Calculated properties

We ran r2SCAN on the (101) surface of TlCuZn2As2S6 in I-42m (remark: perhaps lowered by a distortion) and found that its surface energy per unit area is 0.4 J/m2.